Simulation summary

| formula | space group | case | theory | result |
|---|---|---|---|---|
| Mg11Hg4GeTe16 | No. 21 | - | HSEsol | magnetization M 0.00 Bohr magnetons per atom |
| NiZnAs | P4/nmm | (100) surface, no spin | r2SCAN | surface energy 0.93 J/m2 |